## cubic GaP, magnesium incorporated on the gallium sublattice next to oxygen incorporated on the phosphorus sublattice (MgGa–OP), charge 0, atom: P with 3 Ga at 2.32 to 2.35 Å and 1 Mg at 2.52 Å, 2.5 Å from the defect
HSE06 ΔSCF on r2SCAN geometries results
remark: such values missed their lab check, which had only other elements; one k-point can split like atoms by about 0.3 eV
core-level P 2p binding-energy shift (relative to the perfect crystal): -0.55 eV